Calculated properties

InGaZnO4 (amorphous, quench rate = 3 K/ps), O atom (bonded to 2 In, 1 Ga and 1 Zn; 3.22 Å from the defect) at interstitial H (charge -1; as a hydroxyl; nearest metals Ga at 2.4 Å, In at 2.5 Å, In at 2.8 Å, In at 3.2 Å and Zn at 3.3 Å); r2SCAN meta-GGA (remark: not checked against measurements; a learned potential made the glass; it may ionize in a larger cell; metals trap two of the electrons, and in HSE06 such forms are almost never as stable as charge +1; includes a lasting rearrangement of the glass; without the cell's charged background, about 0.2 eV higher per unit of positive charge; with the core hole its sign may differ); initial-state O 1s binding-energy shift (relative to its element's mean in the defect-free film) 0.28 eV; initial-state O 1s binding-energy shift (relative to the same atom without the defect) 0.10 eV